crystal	space group	case	functional	remark	result
HfIr2Sc	P4_2/mmc	-	r2SCAN+rVV10	-	volume 16.9 Å³/atom
ScPd6Sn2	P-62m	-	r2SCAN-L	-	volume 17.1 Å³/atom
CdMg7S6Se2	P3m1	-	DFT-PBEsol	-	elastic constant C13 38.57 GPa; elastic constant C33 90.58 GPa; elastic constant C44 14.59 GPa; Poisson's ratio (Hill average) 0.361; longitudinal speed of sound in a polycrystal 5.321 km/s; transverse speed of sound in a polycrystal 2.482 km/s
ZrHf4Co	P4/mmm	-	SevenNet-l3i5 (machine-learned potential)	-	elastic constant C11 169.4 GPa; elastic constant C12 104.4 GPa; elastic constant C13 110.3 GPa; elastic constant C33 149.4 GPa; elastic constant C44 -4.65 GPa
triiodoborane	P6_3/m	at 8 GPa	B3LYP	-	calculated band gap 3.06 eV
PdS	P63/mmc	+1% biaxial strain in the (0001) plane	MACE-MPA-0 (machine-learned potential)	-	lowest optical phonon at the zone centre (negative if imaginary) 57.46 cm⁻¹
CoFe5Ni2Pd2	P4/mmm	+2% biaxial strain in the (001) plane	DFT-PBEsol	-	volume 11.9 Å³/atom
KNiCl3	Pm-3m	on the lattice of KHgCl3	DFT-HSE06	-	net moment 0.40 μB/atom
K2PRb	P4/mmm	P4/mmm order with 33% unlike pairs	SevenNet-l3i5 (machine-learned potential)	-	energy relative to the Fm-3m order 184.0 meV/atom
ClCuSSr	P4/nmm	-	DFT-PBEsol	doubtful	static permittivity 24.0
AlAs2Ga4P3	Imm2	-	DFT-PBEsol	-	bulk modulus 79 GPa
BiK2Mg2Sb	P4mm	-	DFT-PBEsol	-	calculated smallest direct gap 0.923 eV
HgMg2S4Zn	Cm	on the lattice of Cd2HgZnS4	r2SCAN0	-	calculated band gap 3.09 eV
Zr3VO	Cmcm	no spin	DFT-r2SCAN	-	density of states within about 0.2 eV of the Fermi level 1.186 states/eV per atom; energy relative to the ferromagnetic start 339.7 meV per V atom
S2Se4Sn3	P-3m1	P-3m1 order with 33% unlike pairs	rev-vdW-DF2	-	energy of formation -0.39 eV/atom
Cu3Mn3Se8	R-3m	spins 120° order	HISS	-	net moment 0.00 μB/atom